Relaxed structures from a DFT study of B on Si's site next to Ga on Si's site in Si (Fd-3m)

They can include metastable forms and reference structures, such as a clean host or a free molecule. Learned potentials proposed many of the starting structures, and made any amorphous part.

A periodic cell (BGaSi214, charge -2), relaxed in HSE06:
216
Lattice="16.3327 0 0 0 0 16.3327 0 -16.3327 0" pbc="T T T"
Si 0.68 -15.656 0.678
Si 6.125 -15.655 0.684
Si 11.572 -15.655 0.679
Si 3.4 -12.933 0.681
Si 8.848 -12.931 0.68
Si 14.294 -12.933 0.679
Si 0.681 -10.206 0.682
Si 6.123 -10.208 0.68
Si 11.571 -10.208 0.68
Si 3.4 -7.482 0.678
Si 8.848 -7.484 0.68
Si 14.294 -7.486 0.684
Si 0.681 -4.76 0.679
Si 6.122 -4.761 0.678
Si 11.573 -4.76 0.681
Si 3.399 -2.042 0.679
Si 8.845 -2.042 0.682
Si 14.295 -2.041 0.678
Si 4.759 -14.295 2.046
Si 10.209 -14.293 2.041
Si 15.653 -14.295 2.045
Si 2.039 -11.578 2.05
Si 7.485 -11.57 2.042
Si 12.933 -11.569 2.041
Si 4.761 -8.847 2.041
Si 10.21 -8.846 2.042
Si 15.656 -8.841 2.047
Si 2.042 -6.121 2.043
Si 7.486 -6.122 2.041
Si 12.935 -6.119 2.046
Si 4.76 -3.402 2.043
Si 10.217 -3.399 2.05
Si 15.656 -3.399 2.047
Si 2.038 -0.683 2.047
Si 7.48 -0.684 2.047
Si 12.935 -0.681 2.045
Si 3.398 -15.656 3.413
Si 8.843 -15.655 3.402
Si 14.296 -15.657 3.411
Si 0.684 -12.949 3.422
Si 6.123 -12.932 3.405
Si 11.571 -12.932 3.404
Si 3.4 -10.21 3.405
Si 8.848 -10.208 3.404
Si 14.294 -10.204 3.402
Si 0.679 -7.474 3.414
Si 6.124 -7.484 3.403
Si 11.572 -7.483 3.405
Si 3.398 -4.759 3.408
Si 8.849 -4.761 3.405
Si 14.295 -4.759 3.413
Si 0.681 -2.041 3.418
Si 6.113 -2.04 3.414
Si 11.589 -2.044 3.422
Si 2.028 -14.329 4.802
Si 7.481 -14.295 4.769
Si 12.931 -14.292 4.766
Si 4.758 -11.576 4.769
Si 10.209 -11.57 4.766
Si 15.652 -11.566 4.761
Si 2.042 -8.845 4.767
Si 7.486 -8.847 4.766
Si 12.935 -8.842 4.769
Si 4.763 -6.123 4.765
Si 10.215 -6.119 4.769
Si 15.663 -6.103 4.785
Si 2.044 -3.405 4.781
Si 7.484 -3.402 4.767
Si 12.969 -3.389 4.802
Si 4.743 -0.691 4.785
Si 10.205 -0.68 4.761
Si 15.652 -0.68 4.785
Si 6.114 -15.656 6.129
Si 11.567 -15.661 6.121
Si 3.397 -12.942 6.131
Si 8.847 -12.933 6.128
Si 14.301 -12.928 6.121
Si 0.681 -10.209 6.128
Si 6.122 -10.21 6.127
Si 11.573 -10.207 6.128
Si 3.398 -7.48 6.129
Si 8.849 -7.482 6.127
Si 14.295 -7.475 6.129
Si 6.12 -4.759 6.129
Si 11.582 -4.757 6.131
Si 8.848 -2.042 6.128
Si 0.691 -15.711 6.193
Si 0.66 -4.723 6.165
Si 14.35 -2.052 6.193
Si 3.362 -2.021 6.165
Si 4.725 -14.329 7.499
Si 10.213 -14.294 7.486
Si 15.632 -14.305 7.483
Si 2.034 -11.579 7.493
Si 7.478 -11.578 7.489
Si 12.934 -11.573 7.486
Si 4.76 -8.845 7.486
Si 10.217 -8.838 7.489
Si 15.656 -8.841 7.489
Si 2.044 -6.106 7.483
Si 7.484 -6.121 7.486
Si 12.969 -6.086 7.499
Si 4.746 -3.405 7.483
Si 10.219 -3.395 7.493
Si 7.48 -0.683 7.489
Si 12.944 -0.66 7.483
Si 15.832 -3.256 7.632
Si 1.895 -0.86 7.632
Si 3.334 -15.711 8.836
Si 8.849 -15.656 8.847
Si 0.678 -12.955 8.849
Si 6.105 -12.949 8.844
Si 3.399 -10.209 8.846
Si 8.845 -10.206 8.846
Si 14.295 -10.21 8.847
Si 0.681 -7.47 8.846
Si 6.113 -7.474 8.848
Si 11.589 -7.466 8.844
Si 8.848 -4.76 8.846
Si 14.35 -4.695 8.836
B 0.749 -2.11 8.778
Si 6.109 -2.042 8.846
Si 11.594 -2.039 8.849
Si 14.331 -15.692 8.856
Si 11.579 -12.94 8.854
Si 3.362 -4.723 8.867
Si 1.895 -3.256 10.028
Ga 15.844 -0.872 10.016
Si 2.044 -14.305 10.228
Si 7.482 -14.295 10.207
Si 12.956 -14.317 10.185
Si 4.767 -11.566 10.208
Si 10.21 -11.571 10.203
Si 15.655 -11.579 10.205
Si 2.038 -8.841 10.204
Si 7.48 -8.841 10.204
Si 12.935 -8.843 10.207
Si 4.743 -6.103 10.197
Si 10.205 -6.127 10.208
Si 15.652 -6.103 10.208
Si 7.48 -3.399 10.204
Si 12.944 -3.405 10.228
Si 4.742 -0.68 10.208
Si 10.219 -0.683 10.205
Si 0.672 -15.692 11.529
Si 0.691 -4.695 11.51
Si 3.335 -2.052 11.51
Si 14.331 -2.032 11.529
Si 6.116 -15.657 11.564
Si 11.587 -15.656 11.564
Si 3.407 -12.928 11.559
Si 8.848 -12.933 11.566
Si 14.296 -12.948 11.564
Si 0.68 -10.21 11.565
Si 6.125 -10.204 11.566
Si 11.572 -10.209 11.566
Si 3.398 -7.475 11.565
Si 8.843 -7.486 11.566
Si 14.296 -7.477 11.564
Si 6.114 -4.759 11.565
Si 11.567 -4.767 11.559
Si 8.849 -2.041 11.565
Si 4.761 -14.292 12.929
Si 10.215 -14.298 12.922
Si 15.675 -14.317 12.904
Si 2.042 -11.573 12.926
Si 7.486 -11.569 12.927
Si 12.938 -11.576 12.922
Si 4.759 -8.842 12.925
Si 10.209 -8.846 12.927
Si 15.653 -8.843 12.925
Si 2.028 -6.086 12.891
Si 7.481 -6.119 12.925
Si 12.931 -6.121 12.929
Si 4.725 -3.389 12.891
Si 10.213 -3.402 12.926
Si 15.632 -3.405 12.916
Si 2.044 -0.66 12.916
Si 7.482 -0.681 12.925
Si 12.956 -0.703 12.904
Si 3.406 -15.661 14.293
Si 8.848 -15.655 14.288
Si 14.296 -15.656 14.273
Si 0.674 -12.94 14.281
Si 6.124 -12.932 14.289
Si 11.572 -12.933 14.288
Si 3.4 -10.207 14.287
Si 8.848 -10.208 14.289
Si 14.294 -10.209 14.288
Si 0.684 -7.466 14.271
Si 6.123 -7.483 14.288
Si 11.571 -7.484 14.289
Si 3.397 -4.757 14.278
Si 8.847 -4.76 14.287
Si 14.301 -4.767 14.293
Si 0.678 -2.039 14.266
Si 6.105 -2.044 14.271
Si 11.579 -2.034 14.281
Si 2.042 -14.294 15.647
Si 12.938 -14.298 15.645
Si 10.21 -11.571 15.65
Si 15.657 -11.571 15.65
Si 2.039 -8.838 15.643
Si 4.758 -6.119 15.645
Si 2.034 -3.395 15.641
Si 7.478 -3.399 15.643
Si 12.934 -3.402 15.647
Si 10.21 -0.685 15.65
Si 15.655 -0.683 15.641
Si 7.486 -14.293 15.651
Si 4.761 -11.57 15.651
Si 7.485 -8.846 15.65
Si 12.933 -8.846 15.651
Si 10.209 -6.122 15.651
Si 15.652 -6.127 15.655
Si 4.767 -0.68 15.655

A periodic cell (BGaSi214), relaxed in HSE06:
216
Lattice="16.3327 0 0 0 0 16.3327 0 -16.3327 0" pbc="T T T"
Si 0.679 -15.652 0.681
Si 6.118 -15.653 0.673
Si 11.572 -15.653 0.678
Si 3.402 -12.93 0.679
Si 8.847 -12.932 0.68
Si 14.292 -12.933 0.678
Si 0.679 -10.217 0.672
Si 6.124 -10.208 0.681
Si 11.57 -10.209 0.68
Si 3.401 -7.485 0.684
Si 8.846 -7.486 0.681
Si 14.292 -7.479 0.673
Si 0.678 -4.762 0.681
Si 6.124 -4.763 0.684
Si 11.569 -4.763 0.679
Si 3.401 -2.04 0.681
Si 8.855 -2.04 0.672
Si 14.29 -2.04 0.681
Si 4.763 -14.291 2.04
Si 10.21 -14.292 2.042
Si 15.652 -14.291 2.043
Si 2.041 -11.564 2.037
Si 7.486 -11.569 2.041
Si 12.931 -11.572 2.042
Si 15.649 -8.853 2.035
Si 4.763 -8.845 2.044
Si 10.208 -8.848 2.041
Si 2.039 -6.122 2.044
Si 7.484 -6.125 2.043
Si 12.929 -6.125 2.04
Si 4.761 -3.4 2.044
Si 10.203 -3.402 2.037
Si 15.65 -3.401 2.043
Si 2.04 -0.679 2.043
Si 7.492 -0.678 2.035
Si 12.93 -0.68 2.043
Si 8.854 -15.653 3.409
Si 14.291 -15.653 3.406
Si 3.4 -15.648 3.403
Si 0.679 -12.919 3.394
Si 6.125 -12.93 3.402
Si 11.572 -12.933 3.406
Si 3.401 -10.205 3.403
Si 8.846 -10.208 3.403
Si 14.292 -10.216 3.409
Si 0.678 -7.49 3.398
Si 6.121 -7.483 3.406
Si 11.569 -7.486 3.402
Si 3.396 -4.757 3.41
Si 8.844 -4.763 3.403
Si 14.287 -4.762 3.403
Si 0.677 -2.038 3.404
Si 6.129 -2.039 3.398
Si 11.558 -2.04 3.394
Si 2.039 -14.272 4.75
Si 7.487 -14.291 4.764
Si 12.933 -14.294 4.772
Si 4.764 -11.566 4.763
Si 10.208 -11.57 4.763
Si 15.65 -11.583 4.779
Si 2.039 -8.844 4.766
Si 7.484 -8.845 4.764
Si 12.929 -8.849 4.764
Si 4.759 -6.12 4.769
Si 10.205 -6.126 4.763
Si 15.647 -6.129 4.76
Si 2.032 -3.393 4.776
Si 7.483 -3.4 4.766
Si 12.91 -3.4 4.75
Si 4.768 -0.676 4.76
Si 10.222 -0.679 4.779
Si 15.651 -0.68 4.77
Si 0.678 -15.622 6.107
Si 6.124 -15.648 6.127
Si 3.404 -12.925 6.124
Si 8.849 -12.93 6.125
Si 0.678 -10.208 6.127
Si 6.124 -10.205 6.126
Si 11.569 -10.21 6.125
Si 3.396 -7.479 6.132
Si 8.844 -7.485 6.126
Si 14.287 -7.486 6.127
Si 0.665 -4.761 6.128
Si 6.117 -4.757 6.132
Si 11.564 -4.765 6.124
Si 3.4 -2.027 6.128
Si 8.847 -2.039 6.127
Si 14.261 -2.039 6.107
Si 11.595 -15.656 6.153
Si 14.295 -12.956 6.153
Si 4.777 -14.272 7.489
Si 10.21 -14.294 7.486
Si 15.651 -14.325 7.534
Si 2.042 -11.566 7.485
Si 7.49 -11.564 7.486
Si 12.932 -11.571 7.486
Si 10.203 -8.852 7.486
Si 4.761 -8.844 7.489
Si 15.65 -8.846 7.487
Si 2.032 -6.113 7.495
Si 7.483 -6.122 7.489
Si 12.91 -6.138 7.489
Si 4.752 -3.393 7.495
Si 10.205 -3.404 7.485
Si 15.561 -3.425 7.464
Si 7.484 -0.679 7.487
Si 12.964 -0.68 7.534
Si 2.064 -0.59 7.464
Ga 0.817 -2.178 8.711
Si 8.847 -15.652 8.848
Si 3.42 -15.622 8.849
Si 0.682 -12.929 8.845
Si 6.133 -12.919 8.848
Si 11.586 -12.947 8.842
Si 3.401 -10.208 8.849
Si 8.855 -10.217 8.849
Si 14.29 -10.208 8.848
Si 6.129 -7.49 8.849
Si 11.558 -7.494 8.848
Si 8.847 -4.762 8.849
Si 14.261 -4.782 8.849
Si 11.567 -2.044 8.845
Si 0.677 -7.484 8.851
Si 3.4 -4.761 8.862
Si 6.123 -2.038 8.851
Si 14.41 -15.772 8.969
Si 1.994 -14.325 10.209
Si 7.485 -14.291 10.208
Si 12.952 -14.314 10.211
Si 4.748 -11.583 10.21
Si 10.221 -11.583 10.21
Si 15.654 -11.569 10.206
Si 7.492 -8.853 10.211
Si 2.04 -8.846 10.21
Si 12.93 -8.846 10.208
Si 4.768 -6.129 10.213
Si 10.222 -6.109 10.21
Si 15.651 -6.119 10.209
Si 7.484 -3.401 10.21
Si 12.964 -3.355 10.209
Si 4.758 -0.68 10.209
Si 10.208 -0.682 10.206
Si 2.064 -3.425 10.299
B 15.369 -0.398 10.491
Si 0.558 -15.772 11.45
Si 14.41 -1.919 11.449
Si 6.121 -15.653 11.569
Si 11.575 -15.656 11.565
Si 3.374 -12.956 11.565
Si 8.849 -12.933 11.568
Si 14.295 -12.936 11.565
Si 0.679 -10.208 11.57
Si 6.118 -10.216 11.568
Si 11.572 -10.21 11.568
Si 3.4 -7.486 11.573
Si 8.854 -7.479 11.568
Si 14.291 -7.483 11.569
Si 0.678 -4.782 11.599
Si 6.124 -4.762 11.573
Si 11.595 -4.735 11.565
Si 3.42 -2.039 11.599
Si 8.847 -2.04 11.57
Si 4.755 -14.294 12.927
Si 10.21 -14.292 12.929
Si 15.649 -14.314 12.907
Si 2.041 -11.571 12.928
Si 7.485 -11.572 12.929
Si 12.931 -11.572 12.929
Si 4.763 -8.849 12.931
Si 10.21 -8.847 12.929
Si 15.652 -8.846 12.93
Si 2.039 -6.138 12.95
Si 7.487 -6.125 12.931
Si 12.933 -6.116 12.927
Si 4.777 -3.4 12.95
Si 10.21 -3.403 12.928
Si 15.651 -3.355 12.896
Si 1.994 -0.68 12.896
Si 7.485 -0.68 12.93
Si 12.953 -0.678 12.907
Si 3.374 -15.656 14.265
Si 8.849 -15.653 14.288
Si 14.295 -15.656 14.285
Si 0.685 -12.947 14.274
Si 6.121 -12.933 14.288
Si 11.571 -12.933 14.289
Si 3.402 -10.21 14.291
Si 8.847 -10.209 14.289
Si 14.292 -10.21 14.288
Si 0.679 -7.494 14.302
Si 6.125 -7.486 14.291
Si 11.572 -7.483 14.288
Si 3.404 -4.765 14.296
Si 8.849 -4.763 14.291
Si 14.295 -4.735 14.265
Si 0.682 -2.044 14.293
Si 6.133 -2.04 14.302
Si 11.586 -2.046 14.274
Si 2.041 -14.294 15.65
Si 7.485 -14.292 15.65
Si 12.931 -14.292 15.65
Si 15.65 -11.583 15.639
Si 12.931 -8.847 15.65
Si 15.65 -6.109 15.638
Si 12.932 -3.403 15.65
Si 4.748 -0.679 15.638
Si 10.221 -0.679 15.639
Si 4.764 -11.57 15.652
Si 10.209 -11.57 15.651
Si 2.041 -8.852 15.657
Si 7.486 -8.848 15.652
Si 4.764 -6.126 15.655
Si 10.208 -6.126 15.652
Si 2.042 -3.404 15.655
Si 7.49 -3.402 15.657
Si 15.654 -0.682 15.652

A periodic cell (BGaSi214, charge -2), relaxed in HSE06:
216
Lattice="16.3327 0 0 0 0 16.3327 0 -16.3327 0" pbc="T T T"
Si 0.677 -15.655 0.675
Si 6.116 -15.655 0.672
Si 11.573 -15.652 0.678
Si 3.398 -12.935 0.675
Si 8.847 -12.932 0.68
Si 14.291 -12.934 0.678
Si 0.677 -10.214 0.674
Si 6.123 -10.209 0.679
Si 11.572 -10.207 0.68
Si 3.4 -7.485 0.68
Si 8.848 -7.484 0.679
Si 14.294 -7.476 0.672
Si 0.68 -4.759 0.676
Si 6.124 -4.761 0.68
Si 11.574 -4.759 0.675
Si 3.398 -2.04 0.676
Si 8.853 -2.038 0.674
Si 14.295 -2.038 0.675
Si 4.76 -14.294 2.041
Si 10.211 -14.293 2.044
Si 15.652 -14.295 2.043
Si 2.039 -11.568 2.037
Si 7.485 -11.57 2.042
Si 12.933 -11.572 2.044
Si 4.762 -8.846 2.042
Si 10.209 -8.846 2.042
Si 15.652 -8.849 2.039
Si 2.039 -6.122 2.042
Si 7.485 -6.123 2.042
Si 12.933 -6.121 2.041
Si 4.761 -3.4 2.042
Si 10.208 -3.399 2.037
Si 15.653 -3.398 2.043
Si 2.038 -0.681 2.043
Si 7.488 -0.68 2.039
Si 12.934 -0.68 2.043
Si 3.399 -15.652 3.407
Si 8.855 -15.655 3.412
Si 14.299 -15.659 3.413
Si 0.681 -12.927 3.4
Si 6.124 -12.933 3.403
Si 11.575 -12.936 3.409
Si 3.4 -10.208 3.403
Si 8.848 -10.209 3.404
Si 14.294 -10.216 3.412
Si 0.676 -7.484 3.404
Si 6.123 -7.483 3.404
Si 11.572 -7.485 3.403
Si 3.395 -4.756 3.409
Si 8.847 -4.761 3.403
Si 14.291 -4.76 3.407
Si 0.678 -2.038 3.413
Si 6.123 -2.037 3.404
Si 11.566 -2.041 3.4
Si 2.032 -14.287 4.761
Si 7.486 -14.294 4.767
Si 12.936 -14.297 4.776
Si 4.762 -11.57 4.765
Si 10.21 -11.571 4.766
Si 15.649 -11.588 4.783
Si 2.039 -8.846 4.766
Si 7.485 -8.846 4.765
Si 12.933 -8.847 4.767
Si 4.76 -6.121 4.767
Si 10.209 -6.122 4.765
Si 15.659 -6.115 4.773
Si 2.037 -3.398 4.781
Si 7.485 -3.4 4.766
Si 12.926 -3.393 4.761
Si 4.754 -0.687 4.773
Si 10.228 -0.677 4.783
Si 15.655 -0.683 4.788
Si 6.12 -15.652 6.128
Si 0.701 -15.649 6.138
Si 3.402 -12.933 6.125
Si 8.852 -12.935 6.129
Si 0.68 -10.211 6.129
Si 6.124 -10.208 6.127
Si 11.574 -10.212 6.129
Si 3.395 -7.479 6.132
Si 8.847 -7.485 6.127
Si 14.291 -7.481 6.128
Si 6.118 -4.756 6.132
Si 11.572 -4.763 6.125
Si 14.289 -2.062 6.138
Si 8.851 -2.04 6.129
Si 11.608 -15.665 6.163
Si 14.305 -12.969 6.163
Si 0.658 -4.738 6.15
Si 3.377 -2.018 6.15
Si 15.642 -14.359 7.544
Si 4.766 -14.287 7.495
Si 10.219 -14.295 7.489
Si 2.037 -11.577 7.49
Si 7.49 -11.568 7.488
Si 12.935 -11.579 7.489
Si 10.207 -8.851 7.488
Si 4.761 -8.846 7.488
Si 15.653 -8.845 7.489
Si 2.037 -6.107 7.49
Si 7.485 -6.122 7.488
Si 12.926 -6.126 7.495
Si 4.746 -3.398 7.49
Si 10.216 -3.397 7.491
Si 15.661 -3.362 7.526
Si 2.001 -0.689 7.526
Si 7.484 -0.681 7.489
Si 12.998 -0.67 7.544
Si 8.852 -15.655 8.85
Si 3.389 -15.649 8.826
Si 0.681 -12.952 8.846
Si 6.127 -12.927 8.846
Si 3.398 -10.211 8.847
Si 8.853 -10.214 8.85
Si 14.295 -10.213 8.85
Si 0.678 -7.475 8.849
Si 11.566 -7.488 8.846
Si 8.851 -4.759 8.847
Si 14.289 -4.75 8.826
Si 6.114 -2.039 8.849
Si 11.591 -2.041 8.846
Si 11.59 -12.951 8.857
Si 6.123 -7.484 8.851
Si 3.377 -4.738 8.869
Si 14.438 -15.798 9.026
Ga 0.489 -1.849 9.038
Si 1.983 -14.359 10.218
Si 7.484 -14.295 10.208
Si 12.971 -14.332 10.187
Si 4.744 -11.588 10.211
Si 10.219 -11.58 10.206
Si 15.652 -11.584 10.208
Si 2.038 -8.845 10.207
Si 7.488 -8.849 10.208
Si 12.934 -8.845 10.208
Si 4.754 -6.115 10.201
Si 10.228 -6.105 10.211
Si 15.655 -6.1 10.205
Si 2.002 -3.362 10.198
Si 7.484 -3.398 10.207
Si 12.998 -3.344 10.218
Si 4.739 -0.683 10.205
Si 10.224 -0.68 10.208
B 15.584 -0.612 10.276
Si 0.501 -15.798 11.422
Si 14.438 -1.862 11.422
Si 6.114 -15.66 11.561
Si 11.587 -15.649 11.571
Si 3.364 -12.969 11.555
Si 8.849 -12.934 11.568
Si 14.289 -12.948 11.571
Si 0.677 -10.213 11.565
Si 6.116 -10.216 11.566
Si 11.573 -10.209 11.568
Si 3.399 -7.481 11.568
Si 8.855 -7.476 11.566
Si 14.299 -7.475 11.561
Si 6.12 -4.76 11.568
Si 0.701 -4.749 11.571
Si 11.608 -4.725 11.555
Si 3.389 -2.062 11.571
Si 8.852 -2.038 11.565
Si 4.751 -14.297 12.923
Si 10.213 -14.295 12.925
Si 15.673 -14.332 12.889
Si 2.038 -11.58 12.925
Si 7.483 -11.572 12.927
Si 12.935 -11.574 12.925
Si 4.76 -8.847 12.926
Si 10.211 -8.844 12.927
Si 15.652 -8.845 12.926
Si 2.032 -6.126 12.933
Si 7.486 -6.121 12.926
Si 12.936 -6.112 12.923
Si 4.766 -3.393 12.933
Si 10.219 -3.398 12.925
Si 15.642 -3.344 12.861
Si 1.983 -0.67 12.861
Si 7.484 -0.68 12.926
Si 12.971 -0.701 12.889
Si 3.364 -15.665 14.252
Si 8.849 -15.652 14.287
Si 14.289 -15.65 14.273
Si 0.67 -12.951 14.27
Si 6.118 -12.936 14.285
Si 11.57 -12.931 14.289
Si 3.398 -10.212 14.285
Si 8.847 -10.208 14.288
Si 14.291 -10.209 14.287
Si 0.681 -7.488 14.294
Si 6.124 -7.485 14.288
Si 11.575 -7.479 14.285
Si 3.402 -4.763 14.288
Si 8.852 -4.759 14.285
Si 14.305 -4.725 14.252
Si 0.681 -2.042 14.269
Si 6.127 -2.042 14.294
Si 11.59 -2.031 14.27
Si 2.038 -14.295 15.641
Si 7.483 -14.293 15.649
Si 12.935 -14.295 15.646
Si 4.761 -11.571 15.649
Si 15.653 -11.58 15.64
Si 12.933 -8.844 15.649
Si 10.21 -6.122 15.649
Si 15.649 -6.105 15.632
Si 2.037 -3.397 15.643
Si 12.935 -3.398 15.641
Si 4.744 -0.677 15.632
Si 10.219 -0.681 15.64
Si 15.652 -0.68 15.636
Si 10.209 -11.57 15.651
Si 2.039 -8.851 15.652
Si 7.485 -8.846 15.65
Si 4.762 -6.122 15.65
Si 7.49 -3.399 15.652
